First-principles data

1. Ga$_2$O$_3$ in the amorphous phase, O atom (neighbours Ga at 1.85 Å (which has 4 O), Ga at 1.87 Å (5 O), Ga at 1.90 Å (5 O)), pristine, quenched model 4, 1 eV broadening, energies calibrated against the measured ZnO peak: r²SCAN with half a core hole (remark: not checked against measurements; a learned potential made the glass) O K-edge XANES peak height (absolute cross section, peak 1 of 2) 1.16 Mb, σ$_{peak}$ (O K-edge, 2nd of 2 peaks) 0.92 Mb
2. low-cristobalite SiO$_2$(101) with 4.9 single silanol groups per square nanometre, reaction O-SiH2(NEt2)* + O → O-SiH(NEt2)* + OH (hydrogen abstraction by a radical; following O-H* + SiH2(NEt2)2 → O-SiH2(NEt2)* + HNEt2; the grafted Si is bonded to one O of the surface), 1.63 nm² simulation cell: HSE06-D3(BJ)//r²SCAN+rVV10 (remark: not checked against measurements; the path was followed in a higher electronic state) E$_{rxn}$ with the gaseous product still adsorbed, relative to the separated reactants -6.40 eV, desorption energy of the gas-phase product 5.93 eV
3. La$_3$PbC (Pm$\bar{3}$m, #221), r2SCAN-relaxed structure: HSE06 specific Sharvin conductance, (001) plane 0.291 ×10¹⁵ S/m², specific Sharvin conductance, (110) plane 0.293 ×10¹⁵ S/m², specific Sharvin conductance, (111) plane 0.297 ×10¹⁵ S/m²
4. low-density amorphous InGaZnO$_4$ (4.75 g/cm³), O atom (neighbours Ga at 1.84 Å (which has 4 O), Zn at 1.89 Å (3 O), In at 2.09 Å (4 O); 2.82 Å from the defect) at an O vacancy (charge +2; the missing O was bonded to 1 In, 1 Ga and 1 Zn; nearest metals In at 2.3 Å, Zn at 2.4 Å, Ga at 2.7 Å, Zn at 2.9 Å and Zn at 3.5 Å), smeared by 1 eV, energy axis anchored to the peak position measured for ZnO: r²SCAN with half a core hole (remark: such values missed their lab check; a learned potential made the glass; includes a lasting rearrangement of the glass) location of the 5th of 5 maxima in the O K-edge absorption cross-section 543.1 eV
5. ZrW2 (Fd-3m), r2SCAN structure: r²SCAN + Boltzmann transport with a constant mean free path (remark: not checked against measurements) relative resistivity change in a transverse magnetic field (orbital effect, averaged over three axes, B times mean free path of 100 T nm) 0.76 %, relative resistivity change in a transverse magnetic field (orbital effect, averaged over three axes, B times mean free path of 1000 T nm) 26 %, longitudinal orbital MR ratio [ρ(B) − ρ(0)]/ρ(0) at Bℓ = 100 T nm, three-axis mean 0.13 %, longitudinal orbital MR ratio [ρ(B) − ρ(0)]/ρ(0) at Bℓ = 1000 T nm, three-axis mean 4.9 %
6. Ge-substituted 3C-SiC (F-43m) at a doping level of 1.8×10²¹ atoms/cm³ (3.7% of Si lattice positions), periodic dopants in charge state q = 0, undoped lattice parameters from r2SCAN, w/o SOC: LAK on r²SCAN geometries (remark: not checked against measurements) calculated forbidden energy gap of the dopant-free host 2.132 eV, calculated energy gap between the highest occupied and lowest unoccupied bands of the doped cell on the k-point mesh 2.136 eV
7. a-InGaZnO (In:Ga:Zn = 1:1:2), O atom (bonded to 1 In, 1 Ga and 2 Zn at 1.92 to 2.12 Å), quenched structure 2, no defects: HSE06 on r²SCAN geometries (remark: such values missed their lab check; a learned potential made the glass) ¹⁷O C_Q -2.19 MHz
8. an adlayer of OH on Co/Si-terminated CoSi2(110), 1.21 nm² cell: r²SCAN+rVV10//rev-vdW-DF2 (remark: not checked against measurements; the surface itself rearranges; may be far too high, as forms that rebuild the surface were set aside) mean formation energy per adsorbate at 14.0 per nm², against H$_2$O(g) and H$_2$(g) -0.94 eV
9. hydroxylated monoclinic ZrO$_2$($\bar{1}$11) surface (4.5 bridging OH/nm²), surface O atom (bonded to Zr, and to Zr of the adsorbate; 0.4 Å above the adsorbate-free surface's top heavy atom) beside the adsorbed product of the step O-Zr(C5H5)(NMe2)2* + O3 → O-Zr(NMe2)2(C5H5O3)* (earlier: ZrCp(NMe2)3 binds at O-H and loses NMe2 as HNMe2), at a coverage of 0.75/nm²: PBEsol ΔSCF on r²SCAN+rVV10 geometries (remark: its lab check passed, but had no case like this; the product may have lower forms) O 1s binding energy (referenced to the vacuum level of the adsorbate-free surface, calibrated to one measured line) 534.62 eV, oxygen 1s core-electron binding energy shift (ΔCEBE) from the same level in the substrate -0.21 eV
10. the gas-phase dissociation VO(OH)3⁺ → V(OH)3 + O⁺: ωB97M-V//ωB97X-D3(BJ) (remark: not checked against measurements; unsure, as CCSD(T) disagrees) dissociation energy at 0 K 8.42 eV
11. a-InGaZnO (In:Ga:Zn = 4:1:1), In atom (bonded to 6 O at 2.07 to 2.31 Å), quenched structure 1, no defects: r²SCAN with semicore states (remark: such values missed their lab check, which had only other elements; a learned potential made the glass) ¹¹⁵In NQCC (C_Q) -214 MHz
12. non-crystalline In-Ga oxide of metal composition In:Ga = 3:1, O atom (bonded to 2 In and 1 Ga at 1.94 to 2.12 Å), quenched structure 4, no defects: r²SCAN (remark: such values missed their lab check; a learned potential made the glass) ¹⁷O C_Q 4.82 MHz, quadrupolar asymmetry parameter η$_Q$ 0.68
13. Hf(OMe)4 adsorbed on Ru(0001), with a quarter layer of O in hcp hollows (2×2), coverage 0.99 × 10¹⁴ cm⁻², molecular state: r²SCAN+rVV10 (remark: not checked against measurements; counts from the monomer, though the vapour can be largely dimers) binding energy to the surface (negative if bound) -2.90 eV
14. an isolated pair of neutral F and Ba atoms, lowest electronic state found, classical scattering by the repulsive part of the potential, by centre-of-mass energy: scalar-relativistic CCSD(T) (remark: not checked against measurements; a point of its curve is missing) momentum-transfer cross section at 1000 eV 1.01 Å², momentum-transfer cross section at 3000 eV 0.466 Å²
15. gallium nitride (GaN), cobalt in an interstitial position (Co$_{\mathrm{i}}$), charge +2, spin 3/2, about C3v symmetry, nucleus: Ga with 4 N at 1.94 to 1.98 Å, 3.82 Å from the atom with the most spin, mean of 3 alike: HSE06 ⁶⁹Ga quadrupolar coupling constant C$_Q$ 9.10 MHz, electric field gradient asymmetry parameter 0.55, spin density integrated over the atom's Voronoi cell 0.002 electrons, N$_p$↑ − N$_p$↓ in the atom's PAW sphere 0.001 electrons
16. amorphous In-Ga-Zn oxide (In:Ga:Zn = 1:3:6), O atom (bonded to 1 In and 2 Zn; 3.14 Å from the defect) at an O vacancy (charge +2; the missing O was bonded to 1 In, 2 Ga and 1 Zn; nearest metals Zn at 2.3 Å, In at 2.6 Å, Ga at 2.8 Å, Ga at 2.9 Å and Ga at 3.1 Å): LAK on r²SCAN geometries (remark: such values missed their lab check; a learned potential made the glass) ¹⁷O C_Q 3.96 MHz